| Formula | Space group | Method | Result |
|---|---|---|---|
| FeMn4Si3 | #162 | r²SCAN | density 6.00 g/cm³; energy above competing phases -10 meV/atom; cohesive energy 4.33 eV/atom; states at Fermi level 0.43 per eV per atom |
| Y2Rb2B2TeO10 | #14 | r²SCAN | density 4.89 g/cm³; energy above competing phases 16 meV/atom; cohesive energy 5.71 eV/atom |